Simulation summary

- BaSrNi4Ge2 in P-6m2: r2SCAN Sr quadrupolar coupling constant CQ (absolute value) 66.4 MHz, highest zero-field quadrupole resonance frequency of the Sr nuclei 11.1 MHz, principal EFG component Vzz at the Ge site 12.5 ×10²¹ V/m², germanium electric field gradient (EFG) asymmetry parameter 0.00, Ge quadrupolar coupling constant CQ (absolute value) 59.2 MHz, highest zero-field quadrupole resonance frequency of the Ge nuclei 9.87 MHz